Simulation summary

## ZrTiNbN3 [Imm2], +1.6% biaxial strain in the (001) plane
r²SCAN results
D(E) averaged from about 0.2 eV below to about 0.2 eV above EF: 0.406 states/eV per atom

## SiIn [P6_3mc]
vdW-DF results
D(E) averaged from about 0.2 eV below to about 0.2 eV above EF: 0.641 states/eV per atom
average Fermi velocity: 5.874 10⁵ m/s